According to v2-sregTM, Sr4AsPClBr (P2/m, #10) (remark: doubtful) has a hole mass (harmonic mean over directions) of 0.811 m_e.